HSE06 hybrid DFT predicts that cubic Sr$_2$AuP [Fm-3m] has a volume of 27 Å³ per atom.

r²SCAN+U gives monoclinic CrHfSbO$_6$ [P2$_1$/c] a largest atomic moment of 2.40 μB, a magnetisation of 0.00 T and a lead of parallel spins over the best other order of -6 meV per magnetic atom.

r²SCAN+rVV10 predicts that the (221) surface of ZnTe2 [Pa-3] (remark: may be polar) has a surface energy of 0.4 J/m².

HSE06 hybrid DFT predicts that hexagonal InCTe [P-6m2] has a calculated least direct gap of 0.10 eV.

perturbation theory (r²SCAN) gives AgAuGaAlTe4 [I-4] (temperature: 600, bands: hse06, carriers: holes, doping: 19) an electronic permittivity, as AMSET was given it of 10.6.

r2SCAN meta-GGA gives monoclinic Rb$_2$K$_4$O [P2$_1$/m] a ratio of the second-greatest to the greatest of the three principal plasma energies of 0.96, a share of sunlight that a flat surface absorbs of 35 %, a transmittance of daylight through a film 10 nm thick of 91 %, a plasmonic quality −ε1/ε2 at 633 nm of 1.65, a reflectance at 633 nm of 58 % and a contrast of the reflectance between polarisations at 633 nm of 9 points.

r2SCAN meta-GGA predicts that cubic Sc$_3$ZnC [Pm-3m] has a volume of 18 Å³ per atom.

Boltzmann equation in PET-MAD, on a structure that the potential relaxed and DFT didn't predicts that Be2BPN4 [Pmm2] (temperature: 300) has a share of the lattice thermal conductivity that is tunnelling between modes at 300 K by the Boltzmann equation in a learned potential of 0.17 %, a share of the heat-carrying phonons' scattering that is by four-phonon collisions at 300 K by the Boltzmann equation in a learned potential of 2.2 %, a free path beyond which half of the heat is carried at 300 K by the Boltzmann equation in a learned potential of 144.7 nm, a lattice thermal conductivity along a at 300 K by the Boltzmann equation in a learned potential of 307.61 W/(m K), a lattice thermal conductivity along b at 300 K by the Boltzmann equation in a learned potential of 169.23 W/(m K) and a lattice thermal conductivity along c at 300 K by the Boltzmann equation in a learned potential of 152.48 W/(m K).

r2SCAN meta-GGA predicts that trigonal Fe$_5$Ge$_6$Te$_6$ [P-3m1] has a shear modulus of 17 GPa and a Young's modulus of 43 GPa.

HSE06 hybrid DFT predicts that rhombohedral BiRhO$_3$ [R3c] has a volume of 12 Å³ per atom.

HSE06 hybrid DFT gives tetragonal TlGaO$_2$ [I-42d] a calculated band gap of 3.5 eV.

r²SCAN+DMFT at 600 K with a fixed double counting, paramagnetic, with an assumed rate for phonons gives Co7ZnB4 [Cmmm] a resistivity at 600 K by DMFT of 94 μΩ cm.

G0W0 with spin-orbit coupling predicts that orthorhombic barium perrhenate [Fddd] has a calculated band gap of 6.9 eV.

r²SCAN+U predicts that monoclinic SrThV$_2$O$_8$ [P2$_1$/c] has a calculated least direct gap of 3.93 eV.

r2SCAN meta-GGA predicts that orthorhombic Cs$_4$NiPdSbP$_3$ [Imm2] has an energy of formation of -0.6 eV per atom.

r2SCAN meta-GGA gives ZnBeSe2 [I-42d] an electronic permittivity by r2SCAN of 5.99.